First-principles data

crystal, space group, case, theory, E_surf [J/m²]
Hf₂Mn₃Ir intermetallic, No. 194, (112̄0) surface, r²SCAN, 2.17